Calculations on O incorporated on the N sublattice (site 4 of 4) in ScAl5N6 (R3) (on 1 of 12 sublattice sites) with vdW-DF2 (remark: doubtful: it includes the strain energy of another functional's geometry) yield an energy of substitution of -0.03 eV. With PET-OMat-S (machine-learned potential), we obtain for Cr incorporated on the Nb sublattice in NbWS3Se (P3m1) (on 1 of 4 sublattice sites) (remark: doubtful: it includes the strain energy of another functional's geometry) an energy of substitution of 0.81 eV. Calculations on Lu incorporated on the Y sublattice in YGe3 (C2/c) (on 1 of 8 sublattice sites) with PET-MAD-S 1.6 (machine-learned potential) yield an energy of substitution of 0.28 eV. With DFT (LDA), we obtain for Cu incorporated on the Ni sublattice in NiCoSi4 (R-3m) (on 1 of 4 sublattice sites) (remark: doubtful: it includes the strain energy of another functional's geometry) an energy of substitution of 1.90 eV. With SevenNet-0+D3(BJ) (machine-learned potential), we obtain for Al substituting for Cd in CdCl2 (C2/m) (1 in 12) an energy of substitution of -1.54 eV. Calculations on Te incorporated on the Cl sublattice (site 2 of 2) in Ca6As2Cl3Br3 (P-4m2) (on 1 of 6 sublattice sites) with DFT-PBEsol yield an energy of substitution of 2.79 eV. Calculations on Al incorporated on the Pt sublattice in MgPtO2 (R-3m) (on 1 of 7 sublattice sites) with MACE-MPA-0 (machine-learned potential) yield an energy of substitution of -3.56 eV. Calculations on Si incorporated on the Al sublattice in a sheet of AlCl3 (on 1 of 8 sublattice sites) with DFT-PBE yield an energy of substitution of 3.46 eV. With PBEsol+D3, we obtain for Pb incorporated on the Ga sublattice in a sheet of InGaTe2 (on 1 of 9 sublattice sites) (remark: doubtful: it includes the strain energy of another functional's geometry) an energy of substitution of 1.02 eV. Calculations on P substituting for Sn (site 2 of 6) in Sn6C5Ge (P3m1) (1 in 18) with PET-OMat-S (machine-learned potential) yield an energy of substitution of -0.85 eV. With DFT-PBE, we obtain for Ni substituting for Cr in LaCrO3 (R-3c) (1 in 6) an energy of substitution of 3.19 eV. With DFT-r2SCAN, we obtain for Zr substituting for Sc (site 2 of 2) in YScAlN3 (P1) (1 in 4) an energy of substitution of 0.43 eV. Calculations on Sc incorporated on the Zr sublattice in Zr2Si (I4/mcm) (on 1 of 16 sublattice sites) with DFT (LDA) (remark: doubtful: it includes the strain energy of another functional's geometry) yield an energy of substitution of 0.40 eV. With DFT-PBE, we obtain for Sb incorporated on the Te sublattice in B1 SrTe (on 1 of 16 sublattice sites) (remark: doubtful) an energy of substitution of 2.47 eV. With PET-OMat-S (machine-learned potential), we obtain for Co substituting for Ni in TiNiSi2 (Pmmm) (1 in 8) an energy of substitution of 0.12 eV. Calculations on B incorporated on the C sublattice (site 4 of 5) in SnSi4C5 (P3m1) (on 1 of 15 sublattice sites) with PET-OMat-S+D3(BJ) (machine-learned potential) yield an energy of substitution of 1.50 eV.